Calculated properties

Calculations on ReNi₂ (space group No. 63) with DFT-LDA yield a DOS near E_F (about ±0.2 eV) of 0.753 states/eV per atom.